Hf6TiMnPd4 in I4mm, no. 107; r2SCAN (remark: not the ground state; doubtful); calculated density 12.04 g/cm³; mean nearest-neighbour (NN) spacing 2.803 Å; lattice parameter a 4.587 Å; lattice parameter c 20.96 Å; mean interatomic distance between titanium and its 14 nearest neighbouring atoms 3.017 Å; mean interatomic distance between manganese and its 14 nearest neighbouring atoms 3.020 Å
Ca2Ti2S5O in Fmm2, no. 42; HSE06; calculated density 3.158 g/cm³; mean nearest-neighbour (NN) spacing 2.316 Å; lattice parameter a 8.302 Å; unit-cell edge length b 9.714 Å; lattice parameter c 9.184 Å; mean interatomic distance between oxygen and its 2 nearest neighbouring atoms 1.910 Å
Lu3ScNb4Si4 in I4mm, no. 107; r2SCAN; calculated density 7.505 g/cm³; mean nearest-neighbour (NN) spacing 2.781 Å; lattice parameter a 5.580 Å; lattice parameter c 14.98 Å; mean interatomic distance between scandium and its 5 nearest neighbouring atoms 2.901 Å; mean interatomic distance between lutetium and its 5 nearest neighbouring atoms 2.905 Å
W2Te5Se in P1; r2SCAN+rVV10; calculated density 8.957 g/cm³; mean nearest-neighbour (NN) spacing 2.745 Å; lattice parameter a 7.031 Å; unit-cell edge length b 7.130 Å; lattice parameter c 8.991 Å; mean interatomic distance between tellurium and its 2 nearest neighbouring atoms 2.804 Å